Computed values

Within DFT (r2SCAN), Si substituting for As (4-fold site) in Ca2Ni4PAs3 (C222) (1 in 9) is found to have an a of 5.710 Å, a b-axis length of 5.720 Å, a c lattice constant of 9.535 Å, a mean dopant-site bond length (CN = 4) of 2.254 Å and a relative variation of the volume per atom of -1.052 %.
A thin film exposing the (100) face of Ta4Rh5 (slab thickness ca. 8 Å, Miller indices {110} in the underlying cubic lattice, Co substitution at the outermost Rh positions) was studied in DFT (r2SCAN) (remark: doubtful: this method may have relaxed the cell to another structure than the given one), where its DOS within ~0.2 eV of EF equals 0.760 states/eV per atom.
Within v2-sregTM, TiAl5 (C2/m) is found to have a DOS within ~0.2 eV of EF of 0.676 states/eV per atom.
FePt4Ni3 (I4/mmm) was studied in DFT (PBEsol) (remark: without LO-TO splitting), where its highest phonon wavenumber at q = 0 (without LO–TO splitting) equals 260 cm-1.
Hf4ZrSe6Te4 (P3m1) was studied in r2SCAN+D3(BJ), where its a equals 3.841 Å and its c lattice constant equals 32.28 Å.
The point defect H_{i} (q = 0) in BaSrSe2O6 (R-3) (30-atom simulation cell) was studied in r2SCAN+rVV10 (remark: doubtful: differences from other cells or methods may come from unequal k-meshes, smearings or other settings), where its largest single-site spin moment (m_max) equals 0.160 μB.
A (001) slab of Fe8Al2Si (C2/m) (15.8 Å thick) was studied in N12, where its DOS within ~0.2 eV of EF equals 1.088 states/eV per atom, its spin polarization near the Fermi level equals 10.32 % and its largest single-site spin moment (m_max) equals 2.337 μB.
Within vdW-DF-C09, wurtzstannite Cu2MnGeSe4 is found to have a largest single-site spin moment (m_max) of 4.488 μB.